According to rev-vdW-DF2//r2SCAN+rVV10, the reaction GeCl2(g) + Cl* → GeCl3* (insertion in a surface bond) at a surface Si atom on Cl-covered Si(111) (1.15 nm² cell) (remark: not checked against measurements) has an activation barrier (from the adsorbed state) of 1.44 eV, a transition-state energy (relative to the separated reactants) of 1.14 eV, a reverse barrier of 0.56 eV and an overall barrier (largest rise from any state to a later one) of 1.44 eV.
At the HSE06 on r2SCAN geometries level, an O atom (bonded to 2 In and 2 Zn; to 3 In and 1 Zn without the defect; 2.99 Å from the defect) at an O vacancy holding two H (charge +2; as one H on metal and a hydroxyl; the missing O was bonded to 1 In and 3 Zn; nearest metals Zn at 1.8 Å, In at 2.0 Å, Zn at 2.4 Å, Zn at 2.4 Å and In at 3.6 Å) in amorphous In-Ga-Zn oxide (In:Ga:Zn = 5:1:6) (remark: such values missed their lab check; a learned potential made the glass; includes a lasting rearrangement of the glass) shows a quadrupole coupling C_Q of ¹⁷O of -1.83 MHz.
At the HSE06//r2SCAN+rVV10 level, the reaction OH(surface) + 1/2 Cl2(g) → Cl(surface) + 1/2 O2(g) + 1/2 H2(g) on hydroxylated anatase TiO2(001), with 4.7 terminal OH per nm², after replacing 1.6 OH per nm² by Cl (1.28 nm² cell) (remark: not checked against measurements) shows a mean reaction energy (from zero up to this coverage) of 1.59 eV.
At the DFT (PBEsol) level, a single Rh adatom on α-cristobalite SiO2(101) with 4.9 Si-H per nm² (surface reaction allowed) (remark: the same calculation in r2SCAN+rVV10 missed its lab check; it reacts with the surface, and a lower structure may well be missing) shows a binding energy against the free atom (positive if bound) of 3.32 eV.
According to r2SCAN-D4//ωB97X-D3(BJ), the gas-phase dissociative electron attachment e⁻ + VCl3(SMe) → VCl2(SMe) + Cl⁻ (remark: not checked against measurements) has a thermochemical threshold energy at 0 K of 0.14 eV.
According to PBE0-D3(BJ)/SMD//B3LYP-D4, the aqueous cleavage of the Si-H bond of Si(SiH3)3-H (a cluster model of silicon) by HF2⁻ with NH4⁺ (extra explicit H2O: 3, etchant: 1 mol/L, preassociated, mechanism: associative) (remark: this method missed its lab check) has a Gibbs energy barrier at 25 °C (largest rise from the reactants or any minimum reached first) of 87.2 kJ/mol and a log10 of the Eyring rate per bond in s⁻¹ (25 °C, 1 mol/L of preassociated etchant) of -2.5.
At the RPBE//rev-vdW-DF2 level, SiClN(CH3)2 adsorbed on NiSi(111) exposing both Ni and Si atoms (remark: the same calculation in rev-vdW-DF2 missed its lab check; the surface itself rearranges) shows a formation energy (against CH4(g), NH3(g), SiH4(g), HCl(g) and H2(g)) of 0.84 eV.
At the rev-vdW-DF2 level, one oxygen atom incorporated on the molybdenum sublattice of Mo3Si at 0.6 Å below the silicon-terminated (110) face (structural relaxation displaces oxygen from the site) (remark: metastable, as the impurity lies lower away from the site) shows a height of O above the clean surface's top atoms of -0.11 Å, a displacement of O from the lattice site of 1.53 Å, a distance from O to the nearest Si of 1.72 Å, a distance from O to the nearest Mo of 2.06 Å, a Bader charge of O of -1.33 e and a largest displacement of a host atom of 0.42 Å.
According to r2SCAN meta-GGA, an In atom (neighbours O at 2.10, 2.12, 2.16, 2.18 and 2.26 Å; nearest metal Zn at 2.88 Å; 2.52 Å from the defect) at an O vacancy (charge +1; the missing O was bonded to 3 In; nearest metals In at 2.1 Å, In at 2.3 Å, In at 2.5 Å, Ga at 3.2 Å and Zn at 3.6 Å) in amorphous InGaZnO4 of low density (4.75 g/cm³) (remark: not checked against measurements; a learned potential made the glass; it may ionize in a larger cell; this method's Ga and In couplings were 30 to 70% too small in two measured radicals; the isotropic part lacks core polarization; this form is never the stable one in HSE06) has an isotropic ¹¹⁵In hyperfine coupling of 728 MHz, a principal ¹¹⁵In hyperfine value (smallest in size) of 720 MHz, a principal ¹¹⁵In hyperfine value (middle in size) of 722 MHz and a principal ¹¹⁵In hyperfine value (largest in size) of 741 MHz.
According to r2SCAN meta-GGA, the bcc Mo(110) / about 10 Å of melt-quenched TaN / fcc Cu(111) junction (mean of 3 small samples, listed from the bottom up, matched at 11:14 surface cells, strained by up to 1.7%, each crystal's close-packed rows turned from the last one's by 4°) (remark: this method missed its lab check; a learned potential made the glass) has a rigid work of separation (at the weakest rigid cut) of 3.00 J/m² and a relaxed work of separation (at the weakest rigid cut) of 2.82 J/m².
According to PBE0-D3(BJ)//ωB97X-D3(BJ), the gas-phase ion-pair formation e⁻ + GaMeEt → GaEt⁺ + CH3⁻ + e⁻ (remark: not checked against measurements) has a thermochemical threshold energy at 0 K of 8.84 eV.
At the r2SCAN+rVV10 level, a polar Pca2_1 Hf0.5Zr0.5O2(001) slab between the (110) faces of two molybdenum electrodes shorted together (8 cation planes thick, ordered alloy, bcc Mo strained to fit the film, abrupt single-domain model, polarization counted from cubic fluorite, with Ta in place of all the outermost cations and 1/2 O added for each outermost cation at its top interface) (remark: not checked against measurements; such voltages were far off in lab checks, mostly with the wrong sign) shows a built-in voltage (top electron barrier minus bottom, at zero displacement field) of 0.10 V.
According to r2SCAN meta-GGA, 4H-SiC (P63mc) with B on 1.56% of the Si sites (7.6×10²⁰ cm⁻³) (periodic array of neutral dopants, site beside 4 C (hexagonal), at the undoped r2SCAN lattice, site symmetry 3m, no spin-orbit coupling) (remark: not checked against measurements; another form is close in energy, and other methods may prefer it) has a Fermi level below the valence band edge (undoped host with as many holes in rigid bands) of 0.135 eV and a density of states at the Fermi level (undoped host with as many holes in rigid bands) of 8.5e+21 per eV per cm³.
According to r2SCAN meta-GGA, a Zn atom (bonded to 4 O at 1.94 to 2.07 Å) in In-Ga-Zn oxide (amorphous, 2:1:1 metal atomic ratio) (quenched structure 5, no defects) (remark: such values missed their lab check; a learned potential made the glass) has a quadrupole coupling C_Q of ⁶⁷Zn of 18.4 MHz and a field-gradient asymmetry η of 0.65.
At the ωB97M-V/SMD//B3LYP-D4 level, the aqueous oxidation of the Ge-Si bond of GeH2(SiH3)-SiH3 (a cluster model of SiGe) by H2O2 with H3O⁺ (3 further explicit waters, etchant at 1 mol/L, its parts already together, one-step oxidation) (remark: this method missed its lab check) shows an electronic energy of the reactant complex relative to the separated reactants of -23.8 kJ/mol and an electronic energy of the product complex relative to the separated reactants of -461.1 kJ/mol.
At the r2SCAN meta-GGA level, an O atom (bonded to 4 In; 2.97 Å from the defect) at an O vacancy (charge 0; the missing O was bonded to 3 In and 1 Zn; nearest metals Zn at 1.9 Å, In at 2.0 Å, In at 2.1 Å, In at 2.3 Å and In at 3.7 Å) in In-Ga-Zn oxide (amorphous, 4:1:1 metal atomic ratio) (remark: not checked against measurements; a learned potential made the glass; it may ionize in a larger cell; with the core hole its sign may differ) shows an initial-state O 1s binding-energy shift (relative to its element's mean in the defect-free film) of -0.22 eV and an initial-state O 1s binding-energy shift (relative to the same atom without the defect) of 0.11 eV.
According to r2SCAN meta-GGA, a F substitutional on O adjacent to H in an interstitial position in monoclinic hafnium oxide (space group P2_1/c, No. 14) (charge 0, at a 3-fold site of O, C1 symmetry, local vibrational mode: the 2nd highest of 3) has a share of the mode's kinetic energy (on the defect's H) of 0.97.
At the BEEF-vdW on rescaled rev-vdW-DF2 geometries level, Mo in place of one Ni atom in the top plane of the Ni-terminated δ-Ni2Si(100) surface (axes b < a < c) (remark: the same calculation in rev-vdW-DF2 missed its lab check on pure metals) shows a segregation energy (from the like site 4.4 Å deep, negative if this site is favored) of 0.70 eV.
At the HSE06//r2SCAN+rVV10 level, initially bare bixbyite In2O3(111), after adsorbing 0.6 HF per nm² (1.78 nm² cell) shows a shift of the vacuum level from the unmodified surface (against the potential deep in the slab) of -0.12 eV.
At the transition-state theory on PBE0-D3(BJ) with Lindemann falloff level, the gas-phase reaction Al(CH3CH(CH2)CH3)2(Me-amd) → Al(CH3NC(CH2)NCH3)(CH3CH(CH2)CH3) + CH3CH(CH3)CH3 (Me-amd: N,N'-dimethylacetamidinate) (remark: the same calculation in ωB97M-V missed its lab check on main-group rates) shows a log10 of the rate constant in s⁻¹ (300 °C, in 100 Pa of N2) of -10.2.
At the r2SCAN meta-GGA level, HfO2 (polar orthorhombic, No. 29) doped with Ta on 6.25% of cation sites and N on 3.12% of anion sites (fully relaxed, one Hf30Ta2O62N2 SQS, uniform switching through the tetragonal P4_2/nmc structure) (remark: not checked against measurements; the tetragonal structure is distorted) shows a switching barrier of 78.8 meV per formula unit, an energy of the reversed state relative to the start, with the dopants left in place of -0.7 meV per formula unit and a spontaneous polarization (half the charge switched along c) of 51.7 μC/cm².
According to r2SCAN meta-GGA, a C antisite on the Si site adjacent to H in an interstitial position in 4H-silicon carbide (space group P6_3mc, No. 186) (4H polytype, charge +1, Cs symmetry, local vibrational mode: the highest of 6, mainly a stretch of C-H) has an isotope shift of the harmonic wavenumber (D in place of the defect's H) of -806.8 cm-1, a harmonic H/D wavenumber ratio (D in place of the defect's H) of 1.367 and an isotope shift of the harmonic wavenumber (¹³C in place of ¹²C at a C 1.09 Å from the defect's H) of -7.5 cm-1.
According to RPBE, SiH3 adsorbed on TiN(111) with a full monolayer of NH at the next N lattice sites (1.08 intact molecules per nm²) (remark: not checked against measurements; an idealized termination) has an adsorption energy (negative if bound) of -1.19 eV.
At the rev-vdW-DF2 level, Mo in place of one Ti atom 1.3 Å below the Al-terminated Al3Ti(110) surface shows a height of Mo above the clean surface's top atoms of -1.35 Å, a displacement of Mo from the lattice site of 0.10 Å, a distance from Mo to the nearest Al of 2.63 Å, a Bader charge of Mo of -1.37 e and a largest displacement of a host atom of 0.08 Å.
According to HSE06 ΔSCF on r2SCAN geometries, an O atom (of a hydroxyl; neighbours Zn at 2.07 Å (which has 4 O), In at 2.19 Å (6 O), In at 2.29 Å (6 O); H at 0.987 Å; 0.99 Å from the defect) at interstitial H (charge -1; as a hydroxyl; nearest metals Zn at 2.4 Å, Zn at 2.4 Å, In at 2.7 Å, In at 2.7 Å and Ga at 2.7 Å) in In-Ga-Zn oxide (amorphous, 5:1:3 metal atomic ratio) (remark: a learned potential made the glass; it may ionize in a larger cell; metals trap two of the electrons, and in HSE06 such forms are almost never as stable as charge +1; without the cell's charged background, about 0.2 eV higher per unit of positive charge) has a core-level O 1s binding-energy shift (relative to its element's mean in the defect-free film) of 1.94 eV.
According to r2SCAN meta-GGA, an O atom (bonded to 3 Ga; 2.67 Å from the defect) (the higher in shift of 2 such) at an O vacancy holding two H (charge 0; as two H on metals; the missing O was bonded to 3 Ga; nearest metals Ga at 1.8 Å, Ga at 1.8 Å, Ga at 2.5 Å, Ga at 3.1 Å and Ga at 3.5 Å) in amorphous Ga2O3 (remark: not checked against measurements; a learned potential made the glass; with the core hole its sign may differ) has an initial-state O 1s binding-energy shift (relative to its element's mean in the defect-free film) of 0.50 eV and an initial-state O 1s binding-energy shift (relative to the same atom without the defect) of 0.38 eV.
According to ωB97M-V//r2SCAN+rVV10, the reaction O-H* + Hf(NMe2)4 → O-Hf(NMe2)3* + HNMe2 (Hf(NMe2)4 = tetrakis(dimethylamido)hafnium) at a full inhibitor layer of (dimethylamino)trimethylsilane (bound by SiMe3(NMe2) + H* → SiC3H9* + C2H7N; 3.0 per nm²) on hydroxylated monoclinic ZrO2(-111), with 4.5 bridging OH per nm² (1.33 nm² cell) (remark: not checked against measurements; from a constrained structure, not a true saddle) has a transition-state energy (relative to the separated reactants) of 3.03 eV, an activation barrier (from the adsorbed state) of 3.81 eV and a shift of the transition-state energy by the inhibitor (inhibited less uninhibited surface, each at its best site) of 5.66 eV.
At the ωB97M-V/SMD//B3LYP-D4 with 12 explicit outer waters level, aqueous [CdCl(H2O)5]⁺ (octahedral, singlet) shows a total intrinsic atomic orbital charge on the outer waters of 0.39 e.
At the r2SCAN meta-GGA level, an In atom (bonded to 6 O; 3.39 Å from the defect) at interstitial H (charge -1; as H on metal; nearest metals Zn at 1.7 Å, In at 1.8 Å, In at 2.7 Å, Zn at 3.3 Å and In at 3.4 Å) in amorphous In-Ga-Zn oxide (In:Ga:Zn = 1:3:6) (remark: not checked against measurements; a learned potential made the glass; usually not the lowest form at this charge; without the cell's charged background, about 0.2 eV higher per unit of positive charge; with the core hole its sign may differ) shows an initial-state In 1s binding-energy shift (relative to its element's mean in the defect-free film) of -0.41 eV and an initial-state In 1s binding-energy shift (relative to the same atom without the defect) of -0.09 eV.
According to r2SCAN-D4//ωB97X-D3(BJ), the gas-phase ion-pair formation e⁻ + HfCpCl3 → HfCpCl2⁺ + Cl⁻ + e⁻ (remark: not checked against measurements) has a thermochemical threshold energy at 0 K of 8.28 eV.
According to DD-RSH-CAM, a Mn substitutional on Ta in B-tantalum pentoxide (space group C2/c, No. 15) (remark: this method missed its lab check) has a lowest stable charge of -3 e.
At the ωB97M-V/SMD//B3LYP-D4 level, the Si-Si bond-breaking attack of OH⁻(aq) on the SiH2(OH)-SiH2F cluster model of silicon (3 added explicit waters, c(etchant) = 1 mol/L, along the associative path) (remark: this method missed its lab check) shows an electronic energy of the product complex relative to the separated reactants of -172.7 kJ/mol.